Calculated properties

formula  symmetry  method  result
MnRu  Pm-3m, cubic  DFT (PBEsol)  density of states within about 0.2 eV of the Fermi energy 0.639 states/eV per atom; average band velocity magnitude at EF 5.005 10⁵ m/s; spin polarisation in the vicinity of the Fermi level 65.78 %; maximum site-projected spin moment 2.906 μB
V2CS  P63/mmc, hexagonal  HSE12s  density of states within about 0.2 eV of the Fermi energy 0.126 states/eV per atom; G_VRH 76.66 GPa; E_Hill 206.0 GPa; single-crystal elastic constant C11 303.6 GPa; single-crystal elastic constant C12 240.1 GPa; single-crystal elastic constant C13 124.4 GPa